First-principles data

With SCAN+rVV10, we obtain for the Cu1 In1 Pd2(11-20) surface in P3m1 (8.7 Å thin film) (remark: doubtful: it includes the strain energy of another functional's geometry) a specific surface energy of 0.74 J/m2. Calculations on a (010) film of Ca2Pt2Cd (about 9 Å thick) with mBEEF yield an electronic density of states near the Fermi level (within about 0.2 eV) of 0.383 states/eV per atom. Calculations on the (110) surface of CaYS2 in P4/mmm (11.0 Å film) with r2SCAN+rVV10 (remark: doubtful) yield a vacuum work function of 1.98 eV. Calculations on MgZr3Ti2 in P4/mmm with EAM (force field) yield a G_VRH of 33.59 GPa, an E_VRH of 90.87 GPa, a C11 of 165.9 GPa, a C12 of 56.44 GPa, a C13 of 90.54 GPa and a C33 of 119.6 GPa.